DFT results

MS1 gives Ni3Cu2Co2 in #12 (remark: doubtful: it includes the strain energy of another functional's geometry) a formation energy from the elements of 0.02 eV atom⁻¹.